First-principles data

HSE06 on r²SCAN geometries predicts that an O atom (bonded to 1 In and 2 Ga at 1.91 to 2.06 Å) in non-crystalline In-Ga oxide of metal composition In:Ga = 1:5 (defect-free, quenched sample 5) (remark: such values missed their lab check; a learned potential made the glass) has a quadrupole coupling C_Q of ¹⁷O of 5.15 MHz. r²SCAN gives an O atom (bonded to 2 Ga and 1 Zn; 3.54 Å from the defect) at an O vacancy with one H 2.2 Å away (charge -1; as H on metal; the missing O was bonded to 2 Ga and 1 Zn; the metals nearest to the vacant site are Ga at 1.6 Å, Zn at 1.7 Å, Ga at 2.7 Å, Zn at 3.1 Å and Zn at 3.2 Å) in amorphous 1:1:2 indium-gallium-zinc oxide (remark: such values missed their lab check; a learned potential made the glass; metals trap two of the electrons, and in HSE06 such forms are almost never as stable as charge +1; includes a lasting rearrangement of the glass) a quadrupole coupling C_Q of ¹⁷O of 5.18 MHz and a field-gradient asymmetry η of 0.58. r²SCAN gives an O atom (bonded to 1 Ga and 2 Zn at 1.91 to 1.97 Å) in amorphous 2:1:2 indium-gallium-zinc oxide (defect-free, quenched sample 6) (remark: such values missed their lab check; a learned potential made the glass) a quadrupole coupling C_Q of ¹⁷O of -1.88 MHz and a field-gradient asymmetry η of 0.41. LAK on r²SCAN geometries gives an O atom (bonded to 2 In and 2 Zn; 3.67 Å from the defect) at an O vacancy (charge 0; the missing O was bonded to 1 In and 3 Zn; nearest metals Zn at 1.7 Å, In at 1.8 Å, Zn at 2.1 Å, Zn at 2.2 Å and Zn at 3.2 Å) in non-crystalline In-Zn oxide of metal composition In:Zn = 1:5 (remark: such values missed their lab check; a learned potential made the glass; includes a lasting rearrangement of the glass) a quadrupole coupling C_Q of ¹⁷O of 3.39 MHz.